Formula, Symmetry, Case, Functional, Remark, Result
o-hafnium oxide, "Pca2_1, No. 29", "Y_{Hf}–Ta_{Hf}, charge -1, spin 1/2, about C1 symmetry, nucleus: Ta with 7 O at 1.95 to 2.29 Å, part of the defect and with the most spin", HSE, the electron may be partly the host's own, spin density integrated over the atom's Voronoi cell 0.711 electrons; local s-channel spin population (PAW-sphere projection) 0.086 electrons; spin-up minus spin-down p occupation in the atom's PAW sphere 0.001 electrons; integrated d spin density inside the atomic PAW sphere 0.705 electrons; f component of the site's PAW-sphere spin magnetisation 0.001 electrons
β-Si3N4(0001) with NH2 and NH coverages of 6.0 and 6.0 nm⁻², -, "etch step (*N)2(*NH)Si(OCH3) + HF(g) → (*N)2SiF(OCH3)···*NH2 (HF adding across the Si-N back bond (to *NH)), simulation box with 1.50 nm² in-plane area", RPBE//r2SCAN+rVV10, r2SCAN+rVV10 missed its lab check on barriers, activation energy E_a with respect to the adsorbed reactant state 1.68 eV
R3m InGaZnO4 with 11.1% of the Zn atoms replaced by V (1.4×10²¹ cm⁻³), -, "Ga and Zn on separate crystal planes, periodically arranged neutral dopants, cell fixed to the undoped r2SCAN one, spin-orbit interaction omitted", HSE06 on r2SCAN geometries, not checked against measurements, "rms electron–defect scattering matrix element of the dopant multiplied by supercell volume Ω, for q = 0.73 Å⁻¹ at 1.51 eV from the conduction band edge 18 eV Å³"
hydroxylated α-cristobalite SiO2(101) surface with a single-silanol density of 4.9 OH/nm², -, "etch step (*O)3SiF + HF(g) + H2O(g) → (*O)2SiF2 + *OH + H2O(g) (HF breaking the Si-O back bond, with H2O as the proton's relay; biaxially strained by +4%), periodic surface cell, 1.76 nm² in area", RPBE//r2SCAN+rVV10, not checked against measurements, "initial-state coadsorption energy E_coads for both molecules (negative values indicate binding) -0.77 eV; E_rxn, isolated reactants to isolated products 0.29 eV; minimum ΔE_rxn over the sites sampled (separated reactants → separated products) 0.01 eV; final-state energy before desorption, relative to the separated reactants 0.07 eV; reaction energy of the product desorption step 0.21 eV"
the reaction SiH3N(CH3)2* → N(CH3)2* + SiH3* on Si-terminated CoSi2(111) precovered with 5.4 Co per nm², -, 1.12 nm² cell, harmonic transition-state theory on r2SCAN+rVV10//rev-vdW-DF2, "the same calculation in rev-vdW-DF2 missed its lab check on clean surfaces' barriers; may include the slab's own magnetism; an adsorbed state may be short-lived; it may split as it lands; may be too fast, as any rise to the separated fragments isn't counted", lg(k_fwd/s⁻¹) at 200 °C -1.8; lg(k_fwd/s⁻¹) at 300 °C 1.0; lg(k_fwd/s⁻¹) at 400 °C 2.9
reaction Si3H8* → SiH3SiH2* + SiH3* on Si-terminated TaSi2(10-12) precovered with 7.9 CH3O per nm², -, slab area 1.53 × 10⁻¹⁴ cm² per cell, harmonic transition-state theory on rev-vdW-DF2, "this method missed its lab check on clean surfaces' barriers; the layer has a lower arrangement that the search missed; the surface itself rearranges; counts from the reactant's rearranged layer; the top may be too high, as its layer is in a higher form than the reactant's; the search may have missed a lower arrangement of the layer; may include a further rebuilding of the surface; getting through the layer probably has a higher barrier; only an estimate, as no saddle converged", decadic logarithm of the reactive sticking coefficient at 300 °C in the absence of blocking by the layer -16.5
α-quartz germanium dioxide, -, "F_{O} defect, μ_tot(q = 0) = 1 μB, μ_tot(q = -1) = 0 μB, q = 0 in a metastable atomic configuration", r²SCAN, one charge is never the lowest (negative U); it has rearranged away from the named sites; such energies were too low in their lab check, "vertical defect-to-conduction-band transition energy, initial charge -1 3.38 eV; vertical photoluminescence energy for hole capture at charge -1 0.84 eV"
amorphous InGaZnO_x (In/Ga/Zn molar ratio 1/4/1), -, "Ga atom (bonded to 4 O; to 6 O without the defect; 2.00 Å from the defect) at an O vacancy (charge 0; the missing O was bonded to 3 Ga; nearest metals Ga at 1.4 Å, Ga at 1.7 Å, Ga at 2.0 Å, Ga at 3.3 Å and Ga at 3.7 Å)", r²SCAN, such values missed their lab check; a learned potential made the glass; includes a lasting rearrangement of the glass, ⁷¹Ga C_Q -12.3 MHz; EFG tensor asymmetry 0.64
an extra S atom in amorphous Ta2N, -, "in one cell, at the most stable site, with nearby atoms Ta 2.38, Ta 2.39, Ta 2.41, Ta 2.47, Ta 2.53, Ta 2.62, Ta 2.93 Å away, without zero-point energy", r²SCAN, "not checked against measurements; a most stable site has a host atom moved to another place, and a lower one may have been missed; a learned potential made the glass", energy of solution per solute atom at the most favorable site with respect to gas-phase triplet S2 -2.49 eV
the reaction N2H4* → 2 NH2* on Mo(110) precovered with 2.9 (CH3)3CN per nm², -, 1.75 nm² cell, harmonic transition-state theory on r2SCAN+rVV10//rev-vdW-DF2, the same calculation in rev-vdW-DF2 missed its lab check on clean surfaces' barriers; any barrier to entering the layer is left out, decadic logarithm of the reactive sticking coefficient at 300 °C in the absence of blocking by the layer 0.0
gallium nitride, -, "Sc_{Ga}–F_{N}, M_tot = 0 μ_B at q = +2, M_tot = 1 μ_B at q = +1", HSE, one charge is never the lowest (negative U); from an extrapolated curve; such values missed their lab check, energy released on relaxing charge state +1 from the equilibrium geometry of charge state +2 to its own 1.34 eV
solid Ga(CH2SiMe3)3 (CH2SiMe3 has SMILES C[Si](C)(C)[CH2-]), -, "molecular crystal, space group P-1, Z = 2 in the primitive cell, hypothetical structure based on the In analogue", r2SCAN-D4//rev-vdW-DF2, "the same calculation in rev-vdW-DF2 missed its lab check on differences between like compounds; melting and decomposition are ignored; this method overstates metal-organics' vapor pressures, on average over tenfold", base-10 logarithm of the vapor pressure in Pa at 0 °C 2.0; base-10 logarithm of the vapor pressure in Pa at 25 °C 3.5; base-10 logarithm of the vapor pressure in Pa at 50 °C 4.7; base-10 logarithm of the vapor pressure in Pa at 100 °C 6.7; temperature giving 1 Torr saturation vapor pressure over the solid 275 K
H/Si(100)-(2×1) with H-Si-Si-H dimers, -, "etch step H2O2(g) → H2O (near the surface, with no covalent bond to it) + O (on the site's neighbour Si and the site's own Si), with the surface's Si-Si (the named bond) parted (the first reaction of H2O2 near the Si-Si back bond of (*Si)2(*SiH)Si(OH)), simulation box with 1.18 nm² in-plane area", r2SCAN+rVV10, not checked against measurements, adsorption energy of the pre-reaction complex (negative if exothermic) -0.52 eV; E_rxn (product minus isolated reactants) -5.40 eV
alpha-alumina, -, "Si_{Al} defect, M_tot = 0 μ_B at q = -1, M_tot = 1 μ_B at q = -2", HISS, it has rearranged away from the named sites; this method missed its lab check, charge-state transition level (1−/2−) referenced to the VBM 8.47 eV; charge-state transition level (1−/2−) under the CBM 0.97 eV
"SiClF3* → SiF3* + Cl* on F-precovered, Si-terminated tetragonal WSi2(112) (9.6 F/nm²)", -, slab area 1.24 × 10⁻¹⁴ cm² per cell, RPBE//rev-vdW-DF2, "the surface itself rearranges; the barrier may be too high, as the path starts above the reactants' lowest state; the layer rearranges into a higher form than its reference, and a lower one may exist; may include a further rebuilding of the surface; the reactant is unbound in this method, so this means little", reaction barrier measured from the adsorbed reactant 2.95 eV
baddeleyite (zirconia), -, "Ta_{Zr}–C_{O}, charge -1, on the O site with 4 Zr at 2.15 to 2.27 Å, atom: Ta with 1 C at 1.98 Å and 6 O at 2.01 to 2.27 Å, part of the defect", PBEsol ΔSCF on r2SCAN geometries, "such values missed their lab check, which had only other elements; the frozen core may make Ta's shifts 10 to 20% too large", Ta 4f core-level shift with respect to Ta_Zr in the +1 charge state -1.74 eV
Si2CN4, Aea2, Rh on Si's site, HSE, the carriers may be the host's own; a charge may not be stable; a further charge may be stable, minimum stable charge state -4 e
gas-phase ligand exchange MoO2F2 + Al(N(CH3)2)3 → MoO2(N(CH3)2)F + Al(N(CH3)2)2F, -, -, ωB97X-D3(BJ), -, ΔS of reaction at 1 bar and 298 K 24.4 J/(mol K); ΔZPVE from reactants to products 0.9 kJ mol⁻¹
the aqueous cleavage of the Si-Si bond of SiH3-SiH3 (a cluster model of silicon) by water, -, "1 further explicit water, in pure water, direct path with no adduct", PBE0-D3(BJ)/SMD//B3LYP-D4, this method missed its lab check, largest free energy barrier at 25 °C measured from the reactants or any preceding minimum 152.2 kJ mol⁻¹; log10(k_Eyring/s⁻¹) per bond at 25 °C in pure water -13.9
"zinc- and hafnium-codoped wurtzite GaN, with 8.33% and 8.33% of cation sites occupied, respectively", -, "(0001) epitaxial film, +2% biaxial strain, alloy modeled by one Ga40Zn4Hf4N48 SQS", LDA, not checked against measurements, a 3.257 angstrom; lattice constant c 5.087 angstrom
(111) surface of germanium with one Cl atop every top-layer Ge atom, -, "removal of one surface atom as GeCl(g), periodic surface cell, 1.25 nm² in area", RPBE//r2SCAN+rVV10, not checked against measurements; an upper bound, "E_rem, lowest value among the sites found, any ligands sourced from the surface 2.79 eV"
gaseous SnCpCl3, -, name: trichloro(cyclopentadienyl)tin, G0W0@ωB97X-D3(BJ)//ωB97X-D3(BJ), not checked against measurements, "ionization energy of occupied level 14, counted from the highest, degenerate levels grouped 23.0 eV; ionization energy of occupied level 15, counted from the highest, degenerate levels grouped 24.8 eV; ionization energy of occupied level 16, counted from the highest, degenerate levels grouped 25.5 eV; ionization energy of occupied level 17, counted from the highest, degenerate levels grouped 27.2 eV"
elementary step IrCl* → Ir* + Cl* on Ir(111) in the presence of 3.9 preadsorbed N* per nm², -, slab area 1.03 × 10⁻¹⁴ cm² per cell, optB88-vdW//rev-vdW-DF2, this method puts whole depositions too far uphill, reaction energy with each species adsorbed separately 1.00 eV
P impurity at the fcc-Cu Σ13(510)[001] STGB, -, "solute on the Cu site 1.2 Å away from the interface plane, boundary area of 0.98 nm² per solute atom", r²SCAN, this method missed its lab check, energy change on moving the solute from a substitutional site in bulk Cu to the segregation site -0.81 eV
IrSi, Pnma, "Li on Ir's site, rich limits set by the pure elements or spontaneous vacancies, ignoring other compounds", optB86b-vdW on r2SCAN geometries, not checked against measurements, "defect formation energy of dissolved Li, Ir-rich chemical potentials, bulk Li reference 0.34 eV; defect formation energy of dissolved Li, Si-rich chemical potentials, bulk Li reference -0.95 eV"
gaseous P(OH)2, -, name: dihydroxophosphorus, binary-encounter-Bethe (BEB) theory on G0W0 levels//ωB97X-D3(BJ), this method missed its lab check, maximum total electron-impact ionization cross section 7.42 Å²
SiC, P63mc, "Sc on Si's site at the Si core of the Frank partial of vacancy type, 4H polytype, Burgers vector 1/4[0001], line along ⟨11-20⟩, fault plane (0001), lowest core structure found, one defect per 12.3 Å of line", r²SCAN, "this method missed its lab check in Si; the clean core has a lower form, which was corrected for", "E_b to the dislocation (E_b > 0 attractive), E_F − E_VBM = 0.57 eV 3.34 eV; E_b to the dislocation (E_b > 0 attractive), E_F − E_VBM = 1.74 eV 2.13 eV"
gaseous GaCl2(NC4H8), -, name: dichloro(pyrrolidino)gallium, binary-encounter-Bethe (BEB) theory on G0W0 levels//ωB97X-D3(BJ), this method missed its lab check, maximum total electron-impact ionization cross section 22.2 Å²
diamond (carbon), -, "Pd_{C} defect, charge 0, spin 1, about C3v symmetry, nucleus: C with 4 C at 1.48 to 1.56 Å, 2.59 Å from the atom with the most spin, mean of 6 alike", r2SCAN on HSE06 geometries, in a test radical the isotropic part was over 25% off the all-electron value, A_iso(¹³C) -5.33 MHz; ¹³C anisotropic hyperfine parameter b (A∥ = a + 2b) 0.66 MHz
Ga dangling bond (backed by three N) with added SH near the interface of Al2O3 on Al0.25Ga0.75N(0001), -, "Ga-face Al0.25Ga0.75N(0001)/Al2O3, interface no. 1, 0.8 Å on the Al0.25Ga0.75N side", r²SCAN, one site in one model; the glass itself may hold the carrier; a lower structure may be missing; the passivant also bonds to other atoms; the passivant doesn't stay bonded at the defect; the defect moves or rebonds away from this site; a nearby site is lower; a lower state of another sort isn't counted; its depth differs with its charge; the same calculation in HSE06 missed its lab check, +2/+1 CTL relative to the Al0.25Ga0.75N VBM 0.43 eV; +1/0 CTL relative to the Al0.25Ga0.75N VBM 0.48 eV
HfZrO4, Pc, "Al on Zr's site next to F on O's site, polar orthorhombic phase, Hf and Zr in alternate (001) planes, charge -1, spin 1/2, on the O site with 1 Hf and 2 Zr at a mean 2.11 Å, about C1 symmetry, nucleus: Zr with 6 O at 2.08 to 2.44 Å and 1 F at 2.47 Å, with the most spin", r2SCAN on HSE06 geometries, -, spin density integrated over the atom's Voronoi cell 0.413 electrons
polar o-HfO2 with 6.25% of the cations replaced by La and 1.56% of the O sites left vacant as compensation, -, "film orientation (001), biaxial strain 0%, one Hf30La2O63 SQS, switching path: uniform, via tetragonal", LDA, the same calculation in r2SCAN+rVV10 missed its lab check; the tetragonal structure is distorted; real films switch at far lower fields, "forward-switching intrinsic E_c, from the steepest gradient of the energy–polarization path 16.6 MV/cm; homogeneous-switching coercive field from the path's steepest slope, backward 13.0 MV/cm"